SrTiO2 in R3m by r²SCAN -> magnetic moment 0.00 μB per atom
Ca5V4NiO15 in P-3m1 by r²SCAN -> magnetic moment 0.15 μB per atom
Sr2RuSnO6 in I4/m, +3% [110] uniaxial strain by PBE -> magnetic moment 0.20 μB per atom
gamma′-Fe2Ni2N by PBEsol -> magnetic moment 1.25 μB per atom
AsFeO3 in R3m, +4.5% shear, axes [1-100] and [0001] by PBE -> magnetic moment 0.00 μB per atom
BaCa2Mn2O7 in Cmcm by r²SCAN -> magnetic moment 0.00 μB per atom
Zr2WVO8 in Cmmm, -1.5% biaxial strain in the (001) plane by LAK -> magnetic moment 0.25 μB per atom
ZrCrN2 in P-6 by PBEsol (remark: doubtful) -> magnetic moment 0.10 μB per atom
Co2Ni3Cu2 in R3m, (0001) biaxial strain, ε∥ = -3%, ε⊥ = 0 by PBE -> magnetic moment 0.69 μB per atom
CrTiCN in R3m, ε_biax = +2% in the (0001) plane by PBEsol (remark: not the ground state) -> magnetic moment 0.46 μB per atom
K4PtNi in R-3m, uniaxial [1-100] strain of +2%, laterally clamped by PBEsol -> magnetic moment 0.01 μB per atom
TiNbO4 in I-4m2 by HSEsol -> magnetic moment 0.15 μB per atom
Mn2OS in P-6m2, under an applied pressure of 10 GPa by PBE -> magnetic moment 1.30 μB per atom
K2NaV6O13 in C2/m by PBE+U -> magnetic moment 0.00 μB per atom
LiCuMn2O4 in P-1, -3.6% biaxial strain in the (001) plane by PBE -> magnetic moment 1.00 μB per atom
FeCoPt in I4mm, lattice parameters set to FeCoNi values by WC -> magnetic moment 0.77 μB per atom